Simulation summary

formula, space group, system, theory, theoretical energy band gap [eV]
BaLa2Co, R3m, "(11-20) surface, 6.1 Å film", HSEsol, 0.00